| Compound | Symmetry | Case | Method | Remark | Result |
|---|---|---|---|---|---|
| cubic Ti<sub>5</sub>Os<sub>8</sub>Ge<sub>3</sub> | Pm-3m, No. 221 | O<sub>i</sub> | r²SCAN | - | binding energy of a single interstitial O atom 0.37 eV; relaxation volume Ω<sub>rel</sub> of an interstitial oxygen atom 9.7 Å3; O-induced change in net cell magnetic moment (one atom added) 0.00 Bohr magnetons |
| Sr5CaFe4O12 | Amm2 | interstitial O | r²SCAN+U | may include the filling of a band | binding energy of a single interstitial O atom 0.48 eV |
| hexagonal delafossite YCuO<sub>2</sub> | - | O<sub>i</sub> | r²SCAN | - | binding energy of a single interstitial O atom 1.01 eV; relaxation volume Ω<sub>rel</sub> of an interstitial oxygen atom 2.2 Å3; O-induced change in net cell magnetic moment (one atom added) 2 Bohr magnetons; abs(ΔV) for one added O atom 2.2 Å3 |
| Rb2CdO2 | Pbcn | interstitial O | r²SCAN | - | binding energy of a single interstitial O atom 0.25 eV; relaxation volume Ω<sub>rel</sub> of an interstitial oxygen atom 12.7 Å3; O-induced change in net cell magnetic moment (one atom added) 0.00 Bohr magnetons |
| B<sub>2</sub>Nb<sub>2</sub>Tc | P4/mbm | O at an interstitial site (O<sub>i</sub>) | r²SCAN | - | binding energy of a single interstitial O atom 1.11 eV; relaxation volume Ω<sub>rel</sub> of an interstitial oxygen atom 6.4 Å3; O-induced change in net cell magnetic moment (one atom added) 0.00 Bohr magnetons |
| A15 Ti<sub>3</sub>Ir | - | O<sub>i</sub> | r²SCAN | - | binding energy of a single interstitial O atom 3.67 eV; relaxation volume Ω<sub>rel</sub> of an interstitial oxygen atom 9.8 Å3; O-induced change in net cell magnetic moment (one atom added) -3.2 Bohr magnetons |
| rhombohedral alite (Ca<sub>3</sub>SiO<sub>5</sub>) | - | O<sub>i</sub> | r²SCAN | - | binding energy of a single interstitial O atom -0.24 eV; relaxation volume Ω<sub>rel</sub> of an interstitial oxygen atom 11.8 Å3; O-induced change in net cell magnetic moment (one atom added) 0.00 Bohr magnetons |
| orthorhombic K<sub>2</sub>CdO<sub>2</sub> | Pbcn, No. 60 | O<sub>i</sub> | r²SCAN | - | binding energy of a single interstitial O atom 0.11 eV; relaxation volume Ω<sub>rel</sub> of an interstitial oxygen atom 12.0 Å3; O-induced change in net cell magnetic moment (one atom added) 0.00 Bohr magnetons |
| rhombohedral Ba<sub>3</sub>ZnO<sub>4</sub> | R-3c, No. 167 | O<sub>i</sub> | r²SCAN | - | binding energy of a single interstitial O atom 0.39 eV; relaxation volume Ω<sub>rel</sub> of an interstitial oxygen atom 7.2 Å3; O-induced change in net cell magnetic moment (one atom added) 0.00 Bohr magnetons |
| Sr4Zn3Si3O13 | P-43n | interstitial O | r²SCAN | - | binding energy of a single interstitial O atom 0.68 eV; relaxation volume Ω<sub>rel</sub> of an interstitial oxygen atom -21.8 Å3; O-induced change in net cell magnetic moment (one atom added) 0.00 Bohr magnetons |
| orthorhombic Ba<sub>4</sub>Y<sub>2</sub>Cu<sub>5</sub>FeO<sub>14</sub> | Cmmm, No. 65 | O<sub>i</sub> | r²SCAN | - | binding energy of a single interstitial O atom 2.05 eV; relaxation volume Ω<sub>rel</sub> of an interstitial oxygen atom 2.0 Å3; O-induced change in net cell magnetic moment (one atom added) 0.00 Bohr magnetons; abs(ΔV) for one added O atom 2.0 Å3 |
| orthorhombic Nb<sub>5</sub>Ge<sub>3</sub>B | Pnma, No. 62 | O<sub>i</sub> | r²SCAN | - | binding energy of a single interstitial O atom 1.49 eV; relaxation volume Ω<sub>rel</sub> of an interstitial oxygen atom 7.1 Å3; O-induced change in net cell magnetic moment (one atom added) 0.00 Bohr magnetons |
| hexagonal Zr<sub>2</sub>Sn | P6<sub>3</sub>/mmc, No. 194 | O<sub>i</sub> | r²SCAN | - | binding energy of a single interstitial O atom 3.34 eV; relaxation volume Ω<sub>rel</sub> of an interstitial oxygen atom 11.7 Å3; O-induced change in net cell magnetic moment (one atom added) 0.00 Bohr magnetons |
| orthorhombic NbGe<sub>2</sub> | Fddd, No. 70 | O<sub>i</sub> | r²SCAN | in a cell of 12 atoms | binding energy of a single interstitial O atom 0.83 eV; relaxation volume Ω<sub>rel</sub> of an interstitial oxygen atom 29.4 Å3 |
| alpha-Zr<sub>5</sub>Si<sub>4</sub> | - | O<sub>i</sub> | r²SCAN | - | binding energy of a single interstitial O atom 3.52 eV; relaxation volume Ω<sub>rel</sub> of an interstitial oxygen atom 7.7 Å3; O-induced change in net cell magnetic moment (one atom added) 0.00 Bohr magnetons |
| tetragonal Hf<sub>2</sub>Si | I4/mcm, No. 140 | O<sub>i</sub> | r²SCAN | - | binding energy of a single interstitial O atom 4.21 eV; relaxation volume Ω<sub>rel</sub> of an interstitial oxygen atom 8.2 Å3; O-induced change in net cell magnetic moment (one atom added) 0.00 Bohr magnetons |
| hexagonal Zr<sub>2</sub>In | P6<sub>3</sub>/mmc, No. 194 | O<sub>i</sub> | r²SCAN | - | binding energy of a single interstitial O atom 4.16 eV; relaxation volume Ω<sub>rel</sub> of an interstitial oxygen atom 8.6 Å3; O-induced change in net cell magnetic moment (one atom added) 0.00 Bohr magnetons |
| monoclinic Sr<sub>6</sub>Mn<sub>2</sub>Fe<sub>2</sub>O<sub>13</sub> | Pc, No. 7 | O<sub>i</sub> | r²SCAN+U | - | binding energy of a single interstitial O atom 0.64 eV; relaxation volume Ω<sub>rel</sub> of an interstitial oxygen atom -13.9 Å3; O-induced change in net cell magnetic moment (one atom added) -2 Bohr magnetons; abs(ΔV) for one added O atom 13.9 Å3 |
| orthorhombic TiB | Pnma, No. 62 | O<sub>i</sub> | r²SCAN | - | binding energy of a single interstitial O atom 2.74 eV; relaxation volume Ω<sub>rel</sub> of an interstitial oxygen atom 6.3 Å3; O-induced change in net cell magnetic moment (one atom added) 0.00 Bohr magnetons |
| Hf2ReIr | Fm-3m | interstitial O | r²SCAN | - | binding energy of a single interstitial O atom 1.65 eV; relaxation volume Ω<sub>rel</sub> of an interstitial oxygen atom 7.2 Å3; O-induced change in net cell magnetic moment (one atom added) 0.00 Bohr magnetons |
| tetragonal Zr<sub>2</sub>Ge | I4/mcm, No. 140 | O<sub>i</sub> | r²SCAN | in a cell of 18 atoms | binding energy of a single interstitial O atom 4.52 eV; relaxation volume Ω<sub>rel</sub> of an interstitial oxygen atom 7.7 Å3 |
| monoclinic Ta<sub>11</sub>WB<sub>6</sub> | Cm, No. 8 | O<sub>i</sub> | r²SCAN | sensitive to the k-mesh | binding energy of a single interstitial O atom 0.90 eV |
| tetragonal Nb<sub>3</sub>B<sub>2</sub> | P4/mbm, No. 127 | O<sub>i</sub> | MS2 | in a cell of 20 atoms | binding energy of a single interstitial O atom 1.46 eV; relaxation volume Ω<sub>rel</sub> of an interstitial oxygen atom 7.6 Å3 |
| CaCo3As8O16 | P-4b2 | interstitial O | r²SCAN+U | - | binding energy of a single interstitial O atom 1.15 eV; relaxation volume Ω<sub>rel</sub> of an interstitial oxygen atom 2.4 Å3; O-induced change in net cell magnetic moment (one atom added) 0.00 Bohr magnetons; abs(ΔV) for one added O atom 2.4 Å3 |
| half-Heusler TiPtGe | F-43m | interstitial O | r²SCAN | - | binding energy of a single interstitial O atom 0.63 eV; relaxation volume Ω<sub>rel</sub> of an interstitial oxygen atom 10.4 Å3; O-induced change in net cell magnetic moment (one atom added) 0.00 Bohr magnetons |
| tetragonal Ba<sub>4</sub>CaLaFe<sub>6</sub>O<sub>16</sub> | P4/mmm, No. 123 | O<sub>i</sub> | r²SCAN+U | - | binding energy of a single interstitial O atom -0.12 eV; relaxation volume Ω<sub>rel</sub> of an interstitial oxygen atom -1.0 Å3; O-induced change in net cell magnetic moment (one atom added) -1.21 Bohr magnetons |
| cubic K<sub>6</sub>Mo<sub>2</sub>O<sub>9</sub> | Fm-3m, No. 225 | O<sub>i</sub> | r²SCAN | - | binding energy of a single interstitial O atom 1.06 eV; relaxation volume Ω<sub>rel</sub> of an interstitial oxygen atom 7.3 Å3; O-induced change in net cell magnetic moment (one atom added) 0.00 Bohr magnetons |
| Ba3SiO5 | I4/mcm | interstitial O | r²SCAN | - | binding energy of a single interstitial O atom 0.09 eV; relaxation volume Ω<sub>rel</sub> of an interstitial oxygen atom 11.7 Å3; O-induced change in net cell magnetic moment (one atom added) 0.00 Bohr magnetons |
| tetragonal ordered Ba<sub>1.5</sub>Ca<sub>0.5</sub>LaFe<sub>3</sub>O<sub>8</sub> | P4mm, No. 99 | O<sub>i</sub> | r²SCAN+U | - | binding energy of a single interstitial O atom 0.02 eV; relaxation volume Ω<sub>rel</sub> of an interstitial oxygen atom 1.5 Å3; O-induced change in net cell magnetic moment (one atom added) 0.06 Bohr magnetons; abs(ΔV) for one added O atom 1.5 Å3 |
| cubic Ti<sub>3</sub>Sb | Pm-3n, No. 223 | O<sub>i</sub> | r²SCAN | - | binding energy of a single interstitial O atom 4.41 eV; relaxation volume Ω<sub>rel</sub> of an interstitial oxygen atom 7.8 Å3; O-induced change in net cell magnetic moment (one atom added) -3.04 Bohr magnetons |
| Ba2LaFe3O8 | P4/mmm | interstitial O | r²SCAN | - | binding energy of a single interstitial O atom 1.01 eV; relaxation volume Ω<sub>rel</sub> of an interstitial oxygen atom -2.1 Å3; O-induced change in net cell magnetic moment (one atom added) 0.00 Bohr magnetons; abs(ΔV) for one added O atom 2.1 Å3 |
| tetragonal Ba<sub>3</sub>SnO<sub>5</sub> | P4/mmm, No. 123 | O<sub>i</sub> | r²SCAN | - | binding energy of a single interstitial O atom 0.31 eV; relaxation volume Ω<sub>rel</sub> of an interstitial oxygen atom 10.4 Å3; O-induced change in net cell magnetic moment (one atom added) 0.00 Bohr magnetons |